Calculated properties

* rutile SnO2 [P42/mnm], Os on Sn's site, net spin 2 μB at charge +2 and 3 μB at charge +1, in a metastable form at charge +2: DD-r2SCAN (remark: such values missed their lab check) relaxation energy in charge state +2, from the equilibrium geometry of charge state +1 0.84 eV, electron–phonon coupling strength (Huang–Rhys factor) in charge state +2, from the geometry of charge state +1 16, effective vibrational energy ħΩ of the charge +2 state along the +2/+1 configuration coordinate 44 meV, relaxation energy in charge state +1, from the equilibrium geometry of charge state +2 0.93 eV, electron–phonon coupling strength (Huang–Rhys factor) in charge state +1, from the geometry of charge state +2 18, effective vibrational energy ħΩ of the charge +1 state along the +2/+1 configuration coordinate 45 meV
* zircon-type hafnium(IV) silicate, hafnium-site nickel, spin state with total moment 2 μB for defect charge 0 and 3 μB for defect charge -1: DD-r2SCAN (remark: such values missed their lab check) relaxation energy in charge state 0, from the equilibrium geometry of charge state -1 1.35 eV, relaxation energy in charge state -1, from the equilibrium geometry of charge state 0 5.23 eV
* 4H-carborundum, silicon vacancy defect neighboring silicon-site germanium, both defect sites at hexagonal (h) Si positions, net magnetization 2 μB in charge state 0 and 3 μB in charge state -1, with charge state 0 in a metastable structure: HISS (remark: the same atoms are lower as another defect; may be a broken-symmetry spin state; the pair isn't bound at some charges; such values missed their lab check) relaxation energy in charge state 0, from the equilibrium geometry of charge state -1 0.26 eV, electron–phonon coupling strength (Huang–Rhys factor) in charge state 0, from the geometry of charge state -1 3.8, effective vibrational energy ħΩ of the charge 0 state along the 0/-1 configuration coordinate 55 meV, relaxation energy in charge state -1, from the equilibrium geometry of charge state 0 0.26 eV, electron–phonon coupling strength (Huang–Rhys factor) in charge state -1, from the geometry of charge state 0 3.8, effective vibrational energy ħΩ of the charge -1 state along the 0/-1 configuration coordinate 54 meV
* gallium monoarsenide (GaAs), gallium-site sodium, spin state with total moment 0 μB for defect charge 0 and 1 μB for defect charge -1: HISS (remark: the spin is unsure; may be a broken-symmetry spin state; from an extrapolated curve; such values missed their lab check) relaxation energy in charge state 0, from the equilibrium geometry of charge state -1 0.29 eV, electron–phonon coupling strength (Huang–Rhys factor) in charge state 0, from the geometry of charge state -1 25
* beta-Si3N4 [P63/m], Tc on Si's site, net spin 2 μB at charge -3 and 3 μB at charge -4, in a metastable form at charge -3: r2SCAN meta-GGA (remark: one charge is never the lowest (negative U); an unsure charge correction; such values missed their lab check) relaxation energy in charge state -3, from the equilibrium geometry of charge state -4 1.24 eV, relaxation energy in charge state -4, from the equilibrium geometry of charge state -3 1.07 eV
* diamond cubic Si [Fd-3m], Ge on Si's site next to interstitial F, net spin 1 μB at charge 0 and 0 μB at charge -1, in a metastable form at charge -1: DD-r2SCAN (remark: one charge is never the lowest (negative U); it has rearranged away from the named sites; the pair isn't bound at some charges; one charge would lose its carrier to a band; such values missed their lab check) relaxation energy in charge state 0, from the equilibrium geometry of charge state -1 0.17 eV, electron–phonon coupling strength (Huang–Rhys factor) in charge state 0, from the geometry of charge state -1 11, effective vibrational energy ħΩ of the charge 0 state along the 0/-1 configuration coordinate 15 meV, relaxation energy in charge state -1, from the equilibrium geometry of charge state 0 0.10 eV, electron–phonon coupling strength (Huang–Rhys factor) in charge state -1, from the geometry of charge state 0 6.7, effective vibrational energy ħΩ of the charge -1 state along the 0/-1 configuration coordinate 15 meV
* C [Fd-3m], vacancy of C next to interstitial H, net spin 0 μB at charge +1 and 1 μB at charge 0: HISS (remark: may be a broken-symmetry spin state; such values missed their lab check) relaxation energy in charge state +1, from the equilibrium geometry of charge state 0 0.17 eV, electron–phonon coupling strength (Huang–Rhys factor) in charge state +1, from the geometry of charge state 0 1.6, effective vibrational energy ħΩ of the charge +1 state along the +1/0 configuration coordinate 106 meV, relaxation energy in charge state 0, from the equilibrium geometry of charge state +1 0.20 eV, electron–phonon coupling strength (Huang–Rhys factor) in charge state 0, from the geometry of charge state +1 1.7, effective vibrational energy ħΩ of the charge 0 state along the +1/0 configuration coordinate 115 meV
* cubic yttrium sesquioxide [Ia3̄], hydrogen in an interstitial position, spin state with total moment 0 μB for defect charge +1 and 1 μB for defect charge 0: HISS (remark: one charge is never the lowest (negative U); such values missed their lab check) relaxation energy in charge state +1, from the equilibrium geometry of charge state 0 1.45 eV, electron–phonon coupling strength (Huang–Rhys factor) in charge state +1, from the geometry of charge state 0 38, effective vibrational energy ħΩ of the charge +1 state along the +1/0 configuration coordinate 34 meV, effective vibrational energy ħΩ of the charge 0 state along the +1/0 configuration coordinate 34 meV
* aluminium nitride (AlN), aluminum vacancy defect neighboring nitrogen-site carbon, spin state with total moment 1 μB for defect charge +3 and 0 μB for defect charge +2: HSE06 hybrid DFT (remark: it has rearranged away from the named sites; the same atoms are lower as another defect; an unsure charge correction; such values missed their lab check) relaxation energy in charge state +3, from the equilibrium geometry of charge state +2 0.86 eV, electron–phonon coupling strength (Huang–Rhys factor) in charge state +3, from the geometry of charge state +2 19, effective vibrational energy ħΩ of the charge +3 state along the +3/+2 configuration coordinate 38 meV, relaxation energy in charge state +2, from the equilibrium geometry of charge state +3 1.21 eV, electron–phonon coupling strength (Huang–Rhys factor) in charge state +2, from the geometry of charge state +3 23, effective vibrational energy ħΩ of the charge +2 state along the +3/+2 configuration coordinate 48 meV
* β-gallium sesquioxide [C2/m], gallium vacancy defect neighboring oxygen-site sulfur, mean bond lengths 1.84 Å to the 4 O neighbours of the Ga site and 1.87 Å to the 3 Ga neighbours of the O site, net magnetization 1 μB at charge +2 and 0 μB at charge +1, metastable configuration of charge +1: HSE06 hybrid DFT (remark: it has rearranged away from the named sites; one charge is never the lowest (negative U); the same atoms are lower as another defect; such values missed their lab check) relaxation energy in charge state +2, from the equilibrium geometry of charge state +1 1.57 eV, electron–phonon coupling strength (Huang–Rhys factor) in charge state +2, from the geometry of charge state +1 58, effective vibrational energy ħΩ of the charge +2 state along the +2/+1 configuration coordinate 23 meV, relaxation energy in charge state +1, from the equilibrium geometry of charge state +2 1.40 eV, electron–phonon coupling strength (Huang–Rhys factor) in charge state +1, from the geometry of charge state +2 43, effective vibrational energy ħΩ of the charge +1 state along the +2/+1 configuration coordinate 28 meV
* alpha-quartz silicon(IV) oxide [P3₂21], silicon vacancy defect neighboring silicon-site phosphorus, net magnetization 1 μB (q = -2), 0 μB (q = -3), metastable geometry for q = -3: r2SCAN meta-GGA (remark: one charge is never the lowest (negative U); an unsure charge correction; such values missed their lab check) relaxation energy in charge state -2, from the equilibrium geometry of charge state -3 1.13 eV, relaxation energy in charge state -3, from the equilibrium geometry of charge state -2 1.78 eV
* monoclinic hafnium(IV) oxide [P2₁/c], lithium in an interstitial position neighboring hafnium-site strontium, spin state with total moment 1 μB for defect charge +2 and 0 μB for defect charge +1: HSE06 hybrid DFT (remark: from an extrapolated curve; such values missed their lab check) relaxation energy in charge state +2, from the equilibrium geometry of charge state +1 1.17 eV, electron–phonon coupling strength (Huang–Rhys factor) in charge state +2, from the geometry of charge state +1 36
* α-aluminum(III) oxide [R3̄c], oxygen-site fluorine, spin state with total moment 1 μB for defect charge 0 and 0 μB for defect charge -1: r2SCAN meta-GGA (remark: one charge is never the lowest (negative U); it has rearranged away from the named sites; such values missed their lab check) relaxation energy in charge state 0, from the equilibrium geometry of charge state -1 2.64 eV
* hexagonal lanthanum sesquioxide, oxygen-site fluorine, O site with 6 La ligands, mean bond length 2.73 Å, net spin moment 1 μB when the charge is 0 and 0 μB when it is -1, metastable geometry at charge -1: HSE06 hybrid DFT (remark: from an extrapolated curve; such values missed their lab check) relaxation energy in charge state -1, from the equilibrium geometry of charge state 0 0.58 eV, electron–phonon coupling strength (Huang–Rhys factor) in charge state -1, from the geometry of charge state 0 17
* rutile germanium(IV) oxide [P4₂/mnm], oxygen-site nitrogen, net magnetization 1 μB (q = +2), 0 μB (q = +1), metastable geometry for q = +2: HSE06 hybrid DFT (remark: one charge is never the lowest (negative U); from an extrapolated curve; such values missed their lab check) relaxation energy in charge state +2, from the equilibrium geometry of charge state +1 1.63 eV, electron–phonon coupling strength (Huang–Rhys factor) in charge state +2, from the geometry of charge state +1 41
* indium gallium zinc oxide (InGaZnO₄) [P2/m], hydrogen in an interstitial position neighboring an indium vacancy defect, with an ordered cation distribution, In sublattice site surrounded by 6 O at 2.19 Å on average, net spin moment 1 μB when the charge is +1 and 0 μB when it is 0: DD-r2SCAN (remark: one charge is never the lowest (negative U); such values missed their lab check) relaxation energy in charge state +1, from the equilibrium geometry of charge state 0 1.53 eV, electron–phonon coupling strength (Huang–Rhys factor) in charge state +1, from the geometry of charge state 0 47, effective vibrational energy ħΩ of the charge +1 state along the +1/0 configuration coordinate 30 meV, relaxation energy in charge state 0, from the equilibrium geometry of charge state +1 1.62 eV, electron–phonon coupling strength (Huang–Rhys factor) in charge state 0, from the geometry of charge state +1 48, effective vibrational energy ħΩ of the charge 0 state along the +1/0 configuration coordinate 31 meV
* gallium monophosphide (GaP), gallium-site arsenic, spin state with total moment 0 μB for defect charge 0 and 1 μB for defect charge -1: HSE06 hybrid DFT (remark: from an extrapolated curve; such values missed their lab check) relaxation energy in charge state -1, from the equilibrium geometry of charge state 0 0.46 eV, electron–phonon coupling strength (Huang–Rhys factor) in charge state -1, from the geometry of charge state 0 53
* wurtzite ZnO [P63mc], Ag on Zn's site next to a vacancy of O, net spin 1 μB at charge +2 and 0 μB at charge +1: HSE06 hybrid DFT (remark: such values missed their lab check) relaxation energy in charge state +1, from the equilibrium geometry of charge state +2 0.98 eV
* monoclinic zirconium(IV) oxide [P2₁/c], zirconium-site iron, spin state with total moment 4 μB for defect charge 0 and 5 μB for defect charge -1: HSE06 hybrid DFT (remark: the spin is unsure; from an extrapolated curve; such values missed their lab check) relaxation energy in charge state 0, from the equilibrium geometry of charge state -1 0.94 eV, electron–phonon coupling strength (Huang–Rhys factor) in charge state 0, from the geometry of charge state -1 23
* bixbyite diindium trioxide [Ia3̄], hydrogen in an interstitial position neighboring oxygen-site carbon, spin state with total moment 1 μB for defect charge +2 and 0 μB for defect charge +1: HSE06 hybrid DFT (remark: it has rearranged away from the named sites; one charge is never the lowest (negative U); a lower electronic state was found; such values missed their lab check) relaxation energy in charge state +2, from the equilibrium geometry of charge state +1 0.99 eV, electron–phonon coupling strength (Huang–Rhys factor) in charge state +2, from the geometry of charge state +1 29, effective vibrational energy ħΩ of the charge +2 state along the +2/+1 configuration coordinate 30 meV, relaxation energy in charge state +1, from the equilibrium geometry of charge state +2 0.97 eV, electron–phonon coupling strength (Huang–Rhys factor) in charge state +1, from the geometry of charge state +2 27, effective vibrational energy ħΩ of the charge +1 state along the +2/+1 configuration coordinate 32 meV
* anatase (titanium(IV) oxide), titanium-site manganese, spin state with total moment 4 μB for defect charge -1 and 5 μB for defect charge -2: DD-r2SCAN (remark: a lower electronic state was found; such values missed their lab check) relaxation energy in charge state -1, from the equilibrium geometry of charge state -2 1.45 eV, electron–phonon coupling strength (Huang–Rhys factor) in charge state -1, from the geometry of charge state -2 26, effective vibrational energy ħΩ of the charge -1 state along the -1/-2 configuration coordinate 50 meV, effective vibrational energy ħΩ of the charge -2 state along the -1/-2 configuration coordinate 36 meV
* rhombohedral lanthanum aluminium oxide [R3̄c], aluminum-site magnesium, spin state with total moment 2 μB for defect charge +1 and 1 μB for defect charge 0: HISS (remark: from an extrapolated curve; such values missed their lab check) relaxation energy in charge state +1, from the equilibrium geometry of charge state 0 1.09 eV, electron–phonon coupling strength (Huang–Rhys factor) in charge state +1, from the geometry of charge state 0 30
* zinc-blende boron monophosphide [F4̄3m], palladium in an interstitial position: DD-RSH-CAM (remark: a lower state may be missing; unreliable, as a larger cell changes the relaxation energy greatly; this method missed its lab check on levels) dFC (electron capture, initial charge state +1) 0.47 eV, ⟨ħω⟩ (e⁻ capture, initial q = +1) 38 meV
* hafnium zirconate (HfZrO₄) [Pc], oxygen vacancy defect neighboring hafnium-site magnesium, O site, 2 Hf + 1 Zr neighbours at a mean 2.11 Å, net moment 0 μB at charge 0 and 1 μB at charge -1: DD-r2SCAN (remark: such values missed their lab check) relaxation energy in charge state 0, from the equilibrium geometry of charge state -1 1.19 eV, electron–phonon coupling strength (Huang–Rhys factor) in charge state 0, from the geometry of charge state -1 34, effective vibrational energy ħΩ of the charge 0 state along the 0/-1 configuration coordinate 30 meV, relaxation energy in charge state -1, from the equilibrium geometry of charge state 0 1.11 eV, electron–phonon coupling strength (Huang–Rhys factor) in charge state -1, from the geometry of charge state 0 32, effective vibrational energy ħΩ of the charge -1 state along the 0/-1 configuration coordinate 30 meV